Cu 3-mer on clean Si(100) reconstructed p(2×2) with buckled dimers, most stable cluster geometry obtained, surface reaction not included by DFT-PBEsol (remark: the same calculation in r2SCAN+rVV10 missed its lab check) → binding energy per atom relative to isolated adatoms (positive = bound) 0.22 eV, energy per atom relative to the bulk metal 0.55 eV, mean adsorption energy per atom relative to free atoms (positive = exothermic) 3.53 eV
a 2-atom Pd cluster on bare TiN(100), lowest form found, unreacted with the surface by DFT-PBEsol (remark: the same calculation in r2SCAN+rVV10 missed its lab check) → binding energy per atom relative to isolated adatoms (positive = bound) 0.36 eV, E_detach (one atom to an isolated adatom) 0.71 eV, energy per atom relative to the bulk metal 1.27 eV, mean adsorption energy per atom relative to free atoms (positive = exothermic) 3.17 eV
Mo_3 on α-cristobalite SiO2(101) with 4.9 Cl/nm², most stable cluster geometry obtained, surface reaction not included by rev-vdW-DF2 (remark: the same calculation in r2SCAN+rVV10 missed its lab check; rests on an intact structure that is metastable against reacting with the surface) → binding energy per atom relative to isolated adatoms (positive = bound) 2.34 eV, E_detach (one atom to an isolated adatom) 2.71 eV, energy per atom relative to the bulk metal 4.18 eV, mean adsorption energy per atom relative to free atoms (positive = exothermic) 2.58 eV
5-atom Ru cluster on the bare α-Al2O3(0001) surface, most stable cluster geometry obtained, surface reaction not included by rev-vdW-DF2 (remark: the same calculation in r2SCAN+rVV10 missed its lab check) → binding energy per atom relative to isolated adatoms (positive = bound) 2.51 eV, E_detach (one atom to an isolated adatom) 3.46 eV, energy per atom relative to the bulk metal 2.61 eV, mean adsorption energy per atom relative to free atoms (positive = exothermic) 4.55 eV, fragmentation energy into adsorbed clusters of 3 and 2 atoms 4.05 eV